HSE06 on r²SCAN geometries run on non-crystalline InGaZnO4, O atom (bonded to 2 Ga and 1 Zn; 3.92 Å from the defect) at interstitial H (charge -1; as a hydroxyl; nearest metals Zn at 2.3 Å, Zn at 2.5 Å, Zn at 2.6 Å, In at 2.7 Å and Ga at 3.3 Å) (remark: such values missed their lab check; a learned potential made the glass; it may ionize in a larger cell; metals trap two of the electrons, and in HSE06 such forms are almost never as stable as charge +1) finished: electric quadrupole coupling constant C_Q of the O-17 nucleus = 5.62 MHz